Calculated properties

According to MACE-MPA-0 (machine-learned potential), Hf2SnPbO8 (C2) (remark: doubtful) has a bulk modulus B0 of 172 GPa.
At the DFT-PBEsol level, BaSc2Zn2 (Cmmm) shows a density of electronic states g(E) within roughly 0.2 eV on either side of the Fermi level of 1.432 states/eV per atom, a polycrystalline shear modulus in the Voigt-Reuss-Hill approximation of 13.65 GPa, an E_Hill of 35.98 GPa, a Poisson's ratio (Voigt–Reuss–Hill average) of 0.318, a longitudinal acoustic velocity (polycrystalline average) of 3.321 km/s and a vt (polycrystal) of 1.716 km/s.
At the DFT (LDA) level, RbNiH (Cmcm) shows a density of electronic states g(E) within roughly 0.2 eV on either side of the Fermi level of 0.464 states/eV per atom, a spin polarisation of the electronic states near the Fermi level of -28.97 % and a largest atomic spin magnetic moment of 0.132 μB.
At the DFT (LDA) level, ordered MoSi0.5Ge1.5 (C2) shows a density of electronic states g(E) within roughly 0.2 eV on either side of the Fermi level of 0.235 states/eV per atom.
At the rev-vdW-DF2 level, BaPdAsO6 (P312) shows a density of electronic states g(E) within roughly 0.2 eV on either side of the Fermi level of 0.646 states/eV per atom.
According to DFT-PBEsol, MgAgInTe3 (Cm) (on the lattice of MgAgGaTe3) has a lowest Γ-point phonon frequency excluding acoustic modes (imaginary reported as negative) of 14.54 cm⁻¹.
According to SCAN, Rb2InLuS4 (P2/m) has an orientationally averaged effective hole mass (harmonic average) of 0.609 m_0.
According to AM05, Ti2IrSi2 (Immm) has a volume of 14.5 Å³/atom.
According to DFT-r2SCAN, ordered InSb0.25P0.75 (Cm) has a volume of 27.9 Å³/atom.
At the r2SCAN+D3(BJ)-ATM level, Ca2In4S5O3 (Cm) (remark: doubtful: it includes the strain energy of another functional's geometry) shows a ΔH_mix relative to CaIn2O4 (Fd-3m) and CaIn2S4 (Fd-3m) of 55.95 meV atom⁻¹.
At the mBJ level, Sc2InN3 (I4/mmm) (at 10 GPa) shows a theoretical energy gap of 1.41 eV.
According to DFT-r2SCAN, TiAgCu (I4mm) has a lowest Γ-point phonon frequency excluding acoustic modes (imaginary reported as negative) of 168.5 cm⁻¹.
According to PET-OMat-S (machine-learned potential), LiIrBi2O6 (R3) (-2.4% biaxial strain in the (11-20) plane) has a volume of 12.8 Å³/atom.
According to DFT-r2SCAN, In4Al3As2Sb5 (R3m) has a heat of formation of -0.28 eV/atom.
According to HSE06+D3(BJ), ordered NbOI0.5Br1.5 (P1) has a theoretical minimum direct band gap of 1.964 eV.
According to DFT-r2SCAN, ordered Cs0.4Li0.6I (C2/m) (P = 2 GPa) has a lowest Γ-point phonon frequency excluding acoustic modes (imaginary reported as negative) of 34.63 cm⁻¹.